Compound & Symmetry & Case & Theory & Remark & Result \\
\hline
(2×1)-reconstructed Si(100) carrying one Cl on every dimer atom & - & etch step (*Ge)2(*GeCl)SiCl + Cl(g) → (*Ge)2SiCl2 + *GeCl• (Cl• breaking the Si-Ge dimer bond, from the Si side; Ge in place of three of the site's Si neighbours), 1.18 nm² cell & r2SCAN+rVV10 & other bonds change too; without the halogen atom's spin-orbit coupling & change in zero-point energy from the separated reactants to the product 0.03 eV \\
scandium-doped tetragonal HfO$_2$ (space group P42/nmc) with Sc on 6.25% of its cation sites and compensating vacancies on 1.56% of its O sites & - & clamped to the polar phase's (111) plane at -1% biaxial strain, in its own lowest orientation, one quasi-random Hf30Sc2O63 cell & r2SCAN+rVV10 & the tetragonal cell is distorted, and is tetragonal only on average & crystal volume per cation-sublattice site 33.08 Å^3; (σ$_{xx}$ + σ$_{yy}$)/2 with z along the plane normal, tensile positive 0.6 GPa \\
Nb & Im-3m & coherent twin boundary on (112), after sliding sideways from the ideal structure, under 3% compressive strain along the plane's normal, counting the work against that constant stress & PBEsol on r2SCAN geometries & not checked against measurements & fault energy per unit area 285 mJ/m² \\
thermal ALD of RuAl on Al-terminated RuAl(100) from Ru(C6H6)(chd), then AlH(CH3)2 & - & doses: 10 Pa for 2 s then 100 Pa for 10 s, with 5 s purges, chd: 1,3-cyclohexadiene & a mean-field microkinetic model on optB88-vdW//rev-vdW-DF2 (worse than guessing on published processes) & this model missed its lab check; growth from the precursor alone may be false; the model has no sink for the precursor's carbon, so any that stays limits growth; no growth of RuAl, with solid C favoured; that may be false, as this functional puts deposition too far uphill & net GPC (Al, 100 °C) 0.00 atoms/nm²; net GPC (Ru, 100 °C) 0.00 atoms/nm² \\